r2SCAN gives neutral S(Te) (site 3 of 5) in trigonal MgCd₅STe₅ in P3m1 (36-atom cell, from the pure elements) an E_form of -0.40 eV.